Relaxed structures from a DFT study of cyclo[C(CH3)(NCH3)N(CH3)Si] adsorbed on Ni/Si-terminated NiSi(010) (axes b < a < c)

They can include metastable forms and reference structures, such as a clean host or a free molecule. Learned potentials proposed many of the starting structures, and made any amorphous part.

A slab (C4H9N2Ni40Si41), relaxed in rev-vdW-DF2 with the first 32 atoms held:
96
Lattice="11.2008 0 0 -5.6004 10.3126 0 0 0 25" pbc="T T F"
Ni 1.742 0.04 6
Ni 7.342 0.04 6
Si -0.473 0.931 6
Si 5.128 0.931 6
Ni 1.058 2.618 6
Ni 6.659 2.618 6
Si 3.273 3.509 6
Si 8.873 3.509 6
Ni 1.742 5.196 6
Ni 7.343 5.196 6
Si -0.473 6.087 6
Si 5.128 6.087 6
Ni 1.058 7.774 6
Ni 6.659 7.774 6
Si -2.328 8.666 6
Si 3.273 8.666 6
Si 2.328 1.647 7.682
Si 7.928 1.647 7.682
Ni -1.058 2.538 7.682
Ni 4.542 2.538 7.682
Si 0.473 4.225 7.682
Si 6.073 4.225 7.682
Ni -1.742 5.117 7.682
Ni 3.858 5.117 7.682
Si -3.273 6.803 7.682
Si 2.328 6.803 7.682
Ni -1.058 7.695 7.682
Ni 4.542 7.695 7.682
Si 0.473 9.382 7.682
Si 6.073 9.382 7.682
Ni -1.742 10.273 7.682
Ni 3.858 10.273 7.682
Ni 7.355 0.047 9.342
Si -0.454 0.953 9.348
Si 5.145 0.951 9.342
Si 3.249 3.513 9.343
Si 5.148 6.1 9.329
Ni 6.666 7.791 9.35
Si -2.329 8.669 9.349
Si 3.274 8.668 9.344
Ni 1.752 0.048 9.365
Ni 1.045 2.642 9.366
Ni 6.674 2.639 9.389
Si 8.895 3.505 9.373
Ni 1.717 5.206 9.394
Ni 7.358 5.194 9.356
Si -0.477 6.086 9.364
Ni 1.052 7.782 9.351
Si 2.339 1.646 11.026
Si 7.972 1.62 11.018
Ni 4.503 2.542 11.02
Si 6.017 4.273 11.022
Ni 3.849 5.128 10.974
Si -3.26 6.782 11.008
Si 2.372 6.843 11.015
Ni -1.066 7.697 11.022
Ni 4.559 7.696 11.014
Si 0.465 9.375 11.014
Ni -1.714 10.288 11.002
Ni 3.906 10.271 10.995
Ni -1.078 2.545 11.123
Si 0.441 4.229 11.097
Ni -1.733 5.103 11.063
Si 6.105 9.343 11.068
Ni 6.632 2.646 12.445
Ni 7.359 0.069 12.548
Ni 1.779 5.269 12.548
Ni 1.77 0.061 12.576
Ni 1.084 2.63 12.576
Ni 6.732 7.728 12.621
Ni 1.146 7.867 12.557
Si -0.362 0.868 12.668
Si 5.224 0.904 12.655
Si 3.196 3.503 12.669
Ni 7.288 5.181 12.731
Si 5.14 6.068 12.659
Si -0.331 6.168 12.72
Si -2.32 8.729 12.728
Si 3.282 8.68 12.693
Si 8.78 3.448 12.758
Si -2.394 6.56 13.772
N 9.041 3.727 14.449
C 7.903 4.578 14.774
H -0.333 2.89 15.015
H 6.538 2.929 14.99
N -2.869 5.836 15.341
C -1.231 3.317 15.487
C 6.771 3.876 15.499
H 5.856 4.479 15.548
H 6.444 6.81 15.666
H -0.927 4.188 16.09
H 9.537 2.551 16.156
C 7.401 6.58 16.183
H 7.093 3.638 16.532
H -3.33 7.531 16.467
H 7.17 6.017 17.099

A slab (C4H9N2Ni40Si41), relaxed in rev-vdW-DF2 with the first 32 atoms held:
96
Lattice="11.2008 0 0 -5.6004 10.3126 0 0 0 25" pbc="T T F"
Ni 1.742 0.04 6
Ni 7.342 0.04 6
Si -0.473 0.931 6
Si 5.128 0.931 6
Ni 1.058 2.618 6
Ni 6.659 2.618 6
Si 3.273 3.509 6
Si 8.873 3.509 6
Ni 1.742 5.196 6
Ni 7.343 5.196 6
Si -0.473 6.087 6
Si 5.128 6.087 6
Ni 1.058 7.774 6
Ni 6.659 7.774 6
Si -2.328 8.666 6
Si 3.273 8.666 6
Si 2.328 1.647 7.682
Si 7.928 1.647 7.682
Ni -1.058 2.538 7.682
Ni 4.542 2.538 7.682
Si 0.473 4.225 7.682
Si 6.073 4.225 7.682
Ni -1.742 5.117 7.682
Ni 3.858 5.117 7.682
Si -3.273 6.803 7.682
Si 2.328 6.803 7.682
Ni -1.058 7.695 7.682
Ni 4.542 7.695 7.682
Si 0.473 9.382 7.682
Si 6.073 9.382 7.682
Ni -1.742 10.273 7.682
Ni 3.858 10.273 7.682
Ni 7.365 0.047 9.341
Si 5.157 0.961 9.329
Si 3.242 3.515 9.337
Ni 7.36 5.19 9.347
Si 5.154 6.101 9.329
Ni 1.053 7.78 9.346
Ni 6.658 7.791 9.348
Si -2.346 8.663 9.336
Ni 1.742 0.047 9.371
Si -0.459 0.945 9.357
Ni 1.039 2.64 9.364
Ni 6.682 2.644 9.397
Si 8.899 3.506 9.373
Ni 1.717 5.207 9.386
Si -0.48 6.077 9.366
Si 3.282 8.669 9.351
Ni -1.724 10.296 10.949
Si 7.977 1.61 11.027
Si 2.344 1.662 11.02
Ni 4.495 2.56 11.009
Si 6.04 4.284 11.038
Ni 3.853 5.142 10.964
Si -3.267 6.766 11.001
Si 2.354 6.84 11.018
Ni -1.073 7.693 10.991
Ni 4.558 7.694 11.036
Si 0.448 9.379 10.991
Ni 3.919 10.261 11.031
Ni -1.075 2.544 11.124
Si 0.442 4.235 11.092
Ni -1.739 5.087 11.081
Si 6.136 9.303 11.101
Ni 6.596 2.618 12.424
Ni 7.322 0.062 12.54
Ni 1.09 7.863 12.542
Ni 1.825 0.055 12.566
Si -0.293 0.885 12.621
Si 5.179 0.881 12.647
Ni 1.107 2.656 12.577
Ni 1.747 5.285 12.56
Si 3.207 3.544 12.666
Si 5.139 6.075 12.657
Si -0.399 6.179 12.72
Ni 6.806 7.692 12.687
Si -2.238 8.737 12.72
Si 3.222 8.666 12.684
Si 8.733 3.41 12.769
Ni 7.28 5.167 12.796
Si -2.5 6.564 13.847
N 8.976 3.54 14.48
C 7.967 4.579 14.767
H 6.293 3.209 15.023
H -0.964 2.016 15.161
N -2.661 5.801 15.374
C 9.31 2.524 15.469
C 6.742 4.086 15.518
H 8.52 1.755 15.572
H 5.987 4.878 15.595
H -0.79 5.137 16.164
H 9.486 2.975 16.456
H 7.027 3.788 16.546
C -1.688 5.714 16.453
H -1.369 6.731 16.72
H -2.136 5.253 17.348

A slab (C4H9N2Ni40Si41), relaxed in rev-vdW-DF2 with the first 32 atoms held:
96
Lattice="11.2008 0 0 -5.6004 10.3126 0 0 0 25" pbc="T T F"
Ni 1.742 0.04 6
Ni 7.342 0.04 6
Si -0.473 0.931 6
Si 5.128 0.931 6
Ni 1.058 2.618 6
Ni 6.659 2.618 6
Si 3.273 3.509 6
Si 8.873 3.509 6
Ni 1.742 5.196 6
Ni 7.343 5.196 6
Si -0.473 6.087 6
Si 5.128 6.087 6
Ni 1.058 7.774 6
Ni 6.659 7.774 6
Si -2.328 8.666 6
Si 3.273 8.666 6
Si 2.328 1.647 7.682
Si 7.928 1.647 7.682
Ni -1.058 2.538 7.682
Ni 4.542 2.538 7.682
Si 0.473 4.225 7.682
Si 6.073 4.225 7.682
Ni -1.742 5.117 7.682
Ni 3.858 5.117 7.682
Si -3.273 6.803 7.682
Si 2.328 6.803 7.682
Ni -1.058 7.695 7.682
Ni 4.542 7.695 7.682
Si 0.473 9.382 7.682
Si 6.073 9.382 7.682
Ni -1.742 10.273 7.682
Ni 3.858 10.273 7.682
Si -0.412 0.919 9.305
Si 8.841 3.549 9.308
Ni 7.338 5.228 9.324
Ni 1.041 7.783 9.349
Si 3.237 8.668 9.315
Ni 7.323 0.036 9.365
Ni 1.773 0.05 9.364
Si 5.101 0.933 9.39
Ni 1.105 2.632 9.39
Ni 6.635 2.631 9.406
Si 3.291 3.522 9.369
Ni 1.748 5.208 9.365
Si -0.49 6.096 9.356
Si 5.117 6.088 9.357
Ni 6.662 7.781 9.376
Si -2.329 8.682 9.361
Si 8.056 1.629 10.923
Ni -1.019 2.542 10.866
Si 0.418 4.272 10.998
Si 6.045 4.286 10.996
Si 2.346 6.82 11.02
Ni -1.101 7.686 11.02
Ni 4.526 7.725 10.963
Si 6.059 9.401 11.019
Ni 3.903 10.255 10.967
Si 2.366 1.633 11.086
Ni 4.507 2.552 11.102
Ni -1.771 5.112 11.057
Ni 3.869 5.115 11.105
Si -3.345 6.703 11.104
Si 0.439 9.367 11.054
Ni -1.698 10.296 11.158
Ni 6.715 2.628 12.366
Ni 7.376 0.1 12.484
Ni 1.012 2.688 12.502
Ni 1.679 5.263 12.519
Ni 1.658 0.095 12.591
Si 8.904 3.385 12.621
Si 5.154 6.167 12.648
Ni 1.072 7.803 12.564
Ni 6.604 7.825 12.575
Si -2.502 8.635 12.554
Si -0.484 0.974 12.661
Si 3.14 3.535 12.73
Si -0.437 6.093 12.701
Si 3.208 8.658 12.662
Si 5.253 0.995 12.828
Ni 7.236 5.096 12.788
Si 5.934 3.712 14.123
N 4.015 3.67 14.373
N 4.596 1.21 14.475
H 2.999 5.5 14.682
H 2.633 0.433 14.844
H -1.635 9.551 14.842
C 3.699 0.267 15.127
C 4.81 2.471 15.08
C 3.369 4.647 15.278
H 2.514 4.188 15.796
H 4.087 5.049 16.008
H 3.774 0.325 16.222
C 4.751 2.509 16.593
H 5.414 1.718 16.971
H 3.74 2.338 16.998
H 5.124 3.459 16.993

A slab (C4H9N2Ni40Si41), relaxed in rev-vdW-DF2 with the first 32 atoms held:
96
Lattice="11.2008 0 0 -5.6004 10.3126 0 0 0 25" pbc="T T F"
Ni 1.742 0.04 6
Ni 7.342 0.04 6
Si -0.473 0.931 6
Si 5.128 0.931 6
Ni 1.058 2.618 6
Ni 6.659 2.618 6
Si 3.273 3.509 6
Si 8.873 3.509 6
Ni 1.742 5.196 6
Ni 7.343 5.196 6
Si -0.473 6.087 6
Si 5.128 6.087 6
Ni 1.058 7.774 6
Ni 6.659 7.774 6
Si -2.328 8.666 6
Si 3.273 8.666 6
Si 2.328 1.647 7.682
Si 7.928 1.647 7.682
Ni -1.058 2.538 7.682
Ni 4.542 2.538 7.682
Si 0.473 4.225 7.682
Si 6.073 4.225 7.682
Ni -1.742 5.117 7.682
Ni 3.858 5.117 7.682
Si -3.273 6.803 7.682
Si 2.328 6.803 7.682
Ni -1.058 7.695 7.682
Ni 4.542 7.695 7.682
Si 0.473 9.382 7.682
Si 6.073 9.382 7.682
Ni -1.742 10.273 7.682
Ni 3.858 10.273 7.682
Ni 7.36 0.034 9.347
Si 5.154 0.944 9.329
Ni 1.053 2.624 9.346
Ni 6.658 2.635 9.348
Si 8.855 3.507 9.335
Ni 1.764 5.204 9.341
Si -0.443 6.117 9.329
Si -2.358 8.671 9.337
Ni 1.717 0.051 9.386
Si -0.48 0.921 9.366
Si 3.282 3.513 9.351
Ni 7.342 5.203 9.371
Si 5.141 6.102 9.357
Ni 1.081 7.8 9.397
Ni 6.639 7.796 9.364
Si 3.298 8.663 9.373
Ni -1.724 5.14 10.949
Si 7.934 1.61 11.001
Si 2.354 1.684 11.018
Ni -1.073 2.537 10.991
Ni 4.558 2.537 11.036
Si 0.449 4.223 10.991
Ni 3.918 5.105 11.03
Si -3.256 6.818 11.019
Si 2.377 6.766 11.027
Ni -1.105 7.716 11.009
Si 0.44 9.441 11.039
Ni -1.747 10.299 10.965
Si 6.136 4.147 11.1
Ni 4.524 7.7 11.124
Si 6.042 9.391 11.092
Ni 3.861 10.243 11.081
Ni 0.995 7.774 12.424
Ni 1.091 2.707 12.542
Ni 1.722 5.218 12.541
Ni 1.747 0.129 12.559
Ni 7.425 5.212 12.565
Si -0.421 6.037 12.647
Si 5.307 6.04 12.621
Ni 6.706 7.812 12.576
Si 5.139 0.92 12.657
Si -0.399 1.023 12.719
Ni 6.806 2.537 12.687
Si 3.223 3.51 12.685
Si 8.962 3.581 12.719
Si -2.394 8.7 12.665
Ni 7.28 0.012 12.796
Si 3.133 8.566 12.77
Si 8.701 1.41 13.845
N 3.378 8.699 14.481
C 2.37 9.738 14.769
H 0.695 8.369 15.028
H 4.635 7.169 15.155
N 8.545 0.647 15.374
C 3.713 7.683 15.469
C 1.144 9.247 15.52
H 2.92 6.918 15.578
H 0.39 10.04 15.595
H 4.815 10.29 16.158
C 9.522 0.558 16.449
H 3.897 8.133 16.455
H 1.429 8.953 16.549
H 9.847 1.575 16.714
H 9.075 0.1 17.347

A slab (C4H9N2Ni40Si41), relaxed in rev-vdW-DF2 with the first 32 atoms held:
96
Lattice="11.2008 0 0 -5.6004 10.3126 0 0 0 25" pbc="T T F"
Ni 1.742 0.04 6
Ni 7.342 0.04 6
Si -0.473 0.931 6
Si 5.128 0.931 6
Ni 1.058 2.618 6
Ni 6.659 2.618 6
Si 3.273 3.509 6
Si 8.873 3.509 6
Ni 1.742 5.196 6
Ni 7.343 5.196 6
Si -0.473 6.087 6
Si 5.128 6.087 6
Ni 1.058 7.774 6
Ni 6.659 7.774 6
Si -2.328 8.666 6
Si 3.273 8.666 6
Si 2.328 1.647 7.682
Si 7.928 1.647 7.682
Ni -1.058 2.538 7.682
Ni 4.542 2.538 7.682
Si 0.473 4.225 7.682
Si 6.073 4.225 7.682
Ni -1.742 5.117 7.682
Ni 3.858 5.117 7.682
Si -3.273 6.803 7.682
Si 2.328 6.803 7.682
Ni -1.058 7.695 7.682
Ni 4.542 7.695 7.682
Si 0.473 9.382 7.682
Si 6.073 9.382 7.682
Ni -1.742 10.273 7.682
Ni 3.858 10.273 7.682
Ni 1.726 0.051 9.33
Si -0.473 0.938 9.343
Si 5.166 0.952 9.319
Ni 1.038 2.635 9.323
Si 3.262 3.53 9.341
Ni 1.772 5.227 9.338
Si -0.445 6.104 9.33
Si -2.363 8.641 9.323
Ni 7.372 0.049 9.357
Ni 6.664 2.634 9.399
Si 8.864 3.49 9.361
Ni 7.334 5.185 9.397
Si 5.113 6.101 9.376
Ni 1.085 7.787 9.381
Ni 6.644 7.775 9.376
Si 3.309 8.667 9.393
Ni -1.775 10.279 10.872
Si 2.262 1.67 11.025
Ni -1.06 2.527 11.021
Ni 4.435 2.522 10.991
Si 0.496 4.229 10.966
Ni -1.697 5.084 10.966
Si -3.206 6.793 11.008
Ni -1.066 7.688 11.009
Si 0.431 9.407 10.995
Si 6.086 9.401 11.036
Si 7.994 1.672 11.084
Si 6.062 4.215 11.095
Ni 3.909 5.128 11.088
Si 2.354 6.798 11.076
Ni 3.892 10.29 11.067
Ni 4.542 7.709 11.164
Ni 6.405 2.421 12.418
Ni 6.807 7.879 12.524
Ni 1.798 0.097 12.577
Ni 7.237 0.071 12.59
Ni 0.919 2.695 12.647
Si 3.13 3.452 12.643
Ni 1.734 5.217 12.552
Ni 7.465 5.229 12.641
Ni 1.013 7.828 12.564
Si 4.952 0.707 12.746
Si -0.369 0.829 12.744
Si -0.395 6.063 12.703
Si 5.331 6.089 12.682
Si 3.136 8.7 12.701
Si -2.234 8.75 12.707
Si -1.24 3.832 13.034
Si 7.798 3.296 13.837
N 5.298 5.608 14.352
C 6.718 5.307 14.616
H 3.377 6.099 15.008
H -3.959 7.393 14.999
N 6.977 3.983 15.186
C 4.407 6.096 15.401
H -2.678 6.222 15.422
C 7.437 6.39 15.415
H 4.651 7.126 15.721
H 5.118 3.267 15.931
C 6.171 3.396 16.238
H 4.428 5.444 16.286
H 6.576 2.404 16.482
H 7.088 6.382 16.465
H 6.2 4.013 17.153

A slab (C4H9N2Ni40Si41), relaxed in rev-vdW-DF2 with the first 32 atoms held:
96
Lattice="11.2008 0 0 -5.6004 10.3126 0 0 0 25" pbc="T T F"
Ni 1.742 0.04 6
Ni 7.342 0.04 6
Si -0.473 0.931 6
Si 5.128 0.931 6
Ni 1.058 2.618 6
Ni 6.659 2.618 6
Si 3.273 3.509 6
Si 8.873 3.509 6
Ni 1.742 5.196 6
Ni 7.343 5.196 6
Si -0.473 6.087 6
Si 5.128 6.087 6
Ni 1.058 7.774 6
Ni 6.659 7.774 6
Si -2.328 8.666 6
Si 3.273 8.666 6
Si 2.328 1.647 7.682
Si 7.928 1.647 7.682
Ni -1.058 2.538 7.682
Ni 4.542 2.538 7.682
Si 0.473 4.225 7.682
Si 6.073 4.225 7.682
Ni -1.742 5.117 7.682
Ni 3.858 5.117 7.682
Si -3.273 6.803 7.682
Si 2.328 6.803 7.682
Ni -1.058 7.695 7.682
Ni 4.542 7.695 7.682
Si 0.473 9.382 7.682
Si 6.073 9.382 7.682
Ni -1.742 10.273 7.682
Ni 3.858 10.273 7.682
Si -0.448 0.922 9.346
Si 8.839 3.494 9.33
Si -0.438 6.111 9.305
Ni 1.063 7.81 9.316
Si -2.336 8.676 9.332
Ni 1.748 0.049 9.353
Ni 7.36 0.04 9.372
Si 5.135 0.951 9.354
Ni 1.075 2.625 9.388
Ni 6.648 2.632 9.374
Si 3.288 3.524 9.378
Ni 1.764 5.209 9.383
Ni 7.3 5.202 9.387
Si 5.098 6.099 9.386
Ni 6.638 7.783 9.357
Si 3.306 8.676 9.365
Ni -1.758 5.115 10.884
Si 7.977 1.63 11.013
Ni -1.06 2.506 11.014
Si 0.385 4.24 10.978
Si -3.233 6.847 10.991
Si 2.319 6.869 10.981
Ni -1.058 7.692 10.982
Si 0.48 9.339 11.048
Ni -1.717 10.267 11.001
Si 2.366 1.635 11.052
Ni 4.501 2.563 11.091
Si 6.021 4.246 11.082
Ni 3.861 5.148 11.134
Ni 4.515 7.682 11.1
Si 6.093 9.351 11.053
Ni 3.921 10.267 11.059
Ni 6.717 2.648 12.518
Ni 1.088 2.71 12.512
Ni 7.447 5.243 12.489
Ni 1.642 5.29 12.524
Ni 1.779 0.056 12.577
Ni 7.339 0.073 12.556
Si 5.249 0.908 12.581
Si -0.567 6.015 12.644
Ni 6.719 7.777 12.579
Si -0.319 0.943 12.69
Si 8.857 3.494 12.662
Ni 0.988 7.726 12.656
Si -2.35 8.626 12.687
Si 3.237 8.768 12.746
Si 3.182 3.627 12.815
Si 5.289 6 12.847
Si 2.782 6.756 13.778
N 4.078 3.853 14.315
C 4.605 5.191 14.618
H 3.676 1.902 14.964
H 6.606 4.522 15.16
N 3.546 6.087 15.172
H 5.343 2.432 15.302
C 4.289 2.766 15.265
C 5.806 5.163 15.562
H 6.203 6.181 15.677
H 2.26 4.657 16.122
H 3.98 3.047 16.286
C 2.783 5.609 16.325
H 5.528 4.788 16.56
H 2.029 6.364 16.591
H 3.442 5.477 17.198

A slab (C4H9N2Ni40Si41), relaxed in rev-vdW-DF2 with the first 32 atoms held:
96
Lattice="11.2008 0 0 -5.6004 10.3126 0 0 0 25" pbc="T T F"
Ni 1.742 0.04 6
Ni 7.342 0.04 6
Si -0.473 0.931 6
Si 5.128 0.931 6
Ni 1.058 2.618 6
Ni 6.659 2.618 6
Si 3.273 3.509 6
Si 8.873 3.509 6
Ni 1.742 5.196 6
Ni 7.343 5.196 6
Si -0.473 6.087 6
Si 5.128 6.087 6
Ni 1.058 7.774 6
Ni 6.659 7.774 6
Si -2.328 8.666 6
Si 3.273 8.666 6
Si 2.328 1.647 7.682
Si 7.928 1.647 7.682
Ni -1.058 2.538 7.682
Ni 4.542 2.538 7.682
Si 0.473 4.225 7.682
Si 6.073 4.225 7.682
Ni -1.742 5.117 7.682
Ni 3.858 5.117 7.682
Si -3.273 6.803 7.682
Si 2.328 6.803 7.682
Ni -1.058 7.695 7.682
Ni 4.542 7.695 7.682
Si 0.473 9.382 7.682
Si 6.073 9.382 7.682
Ni -1.742 10.273 7.682
Ni 3.858 10.273 7.682
Si 5.155 0.936 9.331
Si 3.226 3.496 9.326
Si 5.15 6.12 9.314
Ni 1.058 7.786 9.349
Ni 6.657 7.806 9.322
Si -2.328 8.671 9.341
Ni 1.741 0.046 9.378
Ni 7.369 0.051 9.351
Si -0.475 0.958 9.374
Ni 1.031 2.635 9.387
Ni 6.688 2.619 9.389
Si 8.917 3.501 9.404
Ni 1.708 5.205 9.382
Ni 7.365 5.188 9.371
Si -0.474 6.088 9.355
Si 3.298 8.686 9.363
Si 5.954 4.235 10.942
Ni 3.821 5.137 10.901
Si 2.351 1.637 11.042
Ni 4.496 2.515 10.984
Si -3.252 6.831 10.952
Si 2.361 6.857 11.014
Ni -1.06 7.681 11.026
Ni 4.559 7.694 11.042
Si 0.455 9.38 10.998
Ni -1.713 10.268 10.978
Si 7.972 1.633 11.061
Si 0.462 4.236 11.108
Ni -1.711 5.118 11.073
Si 6.162 9.273 11.114
Ni 3.935 10.287 11.072
Ni -1.101 2.584 11.236
Ni 7.317 0.069 12.543
Ni 6.573 2.657 12.464
Ni 7.24 5.203 12.49
Ni 1.876 -0.001 12.598
Si -0.184 0.902 12.566
Ni 1.172 2.689 12.604
Ni 1.824 5.274 12.557
Si 5.097 6.004 12.642
Ni 1.119 7.882 12.558
Si 5.177 0.885 12.674
Si 3.307 3.546 12.688
Si -0.287 6.158 12.728
Ni 6.789 7.653 12.701
Si 3.237 8.684 12.686
Si -2.256 8.62 12.778
Si 8.649 3.52 12.866
Si -2.43 6.243 13.677
H 8.991 1.301 14.282
N 9.105 3.36 14.686
C 9.227 1.961 15.129
N -2.389 5.587 15.387
H 10.247 1.726 15.47
C -2.152 4.296 15.654
H 8.5 1.724 15.921
H -2.883 7.516 16.002
C -2.535 6.578 16.457
H -1.576 6.785 16.958
C -1.948 3.877 17.085
H -1.172 3.107 17.161
H -3.282 6.266 17.201
H 8.324 3.453 17.501
H -1.653 4.724 17.71
